## AgNbHf(100) surface [No. 129], 5.1-Å-thick slab
PBEsol+DMFT results
calculated band gap: 0.00 eV

## HgKSe, (001)-oriented slab, approximately 7 Å thick, indexed in the ordered unit cell, with Cs on the outermost K sites
GGA-PBEsol results
ionisation energy: 2.46 eV

## Al<sub>4</sub>Y<sub>5</sub>La(110) surface [No. 123], 10.0-Å-thick slab
HSE results
remark: doubtful
DOS within ~0.2 eV of E<sub>F</sub>: 0.568 states/eV per atom

## Al<sub>2</sub>NiRu<sub>2</sub>Nb [No. 38], Ga-on-Al substitution (Ga<sub>Al</sub>) (next to 4 Al, 2 Nb, 4 Ni and 4 Ru), 25% Ga-doped
GGA-PBEsol results
DOS within ~0.4 eV of E<sub>F</sub>: 0.557 states/eV per atom

## epsilon-FeSi [P213], Ru substituting for Si, 1 in 16
GGA-PBEsol results
remark: doubtful: the moment doesn't fit the electron count, so bands are partly filled on this k-mesh
calculated energy separation between the highest filled and lowest empty states: 0.000 eV

## InNb<sub>4</sub>B<sub>2</sub>P [No. 187]
HSE results
DOS within ~0.2 eV of E<sub>F</sub>: 0.179 states/eV per atom

## SrPtZn [P-62m]
DFT-LDA results
min. optical phonon freq. at Γ (imag. as negative): 61.45 cm⁻¹

## ZnRh<sub>5</sub>Mo<sub>4</sub> [No. 123]
MACE-MPA-0 (machine-learned potential) results
formation energy from the elements: -0.23 eV/atom

## Al<sub>2</sub>WTi<sub>4</sub>C<sub>3</sub> [No. 160], neutral W-on-Ti antisite defect (W<sub>Ti</sub>) (site 3 of 4), 40-atom cell, μ<sub>i</sub> = μ<sub>i</sub>(pure element)
GGA-PBEsol results
formation energy E<sub>f</sub>: 0.79 eV

## L21 AlCu<sub>2</sub>Ti(110) surface, 4.2-Å-thick slab
GGA-PBEsol results
surface formation energy: 1.96 J m-2

## Pt<sub>6</sub>Ba<sub>2</sub>GeAs [No. 166], P-on-As substitution (P<sub>As</sub>), 1 out of 4
r2SCAN-L results
DOS within ~0.4 eV of E<sub>F</sub>: 0.381 states/eV per atom

## NbTaAsP [No. 7], neutral vacant P site (Va<sub>P</sub>) (next to 4 Nb and 2 Ta), cell size N<sub>atoms</sub> = 32
HSE results
calculated energy separation between the highest filled and lowest empty states: 0.000 eV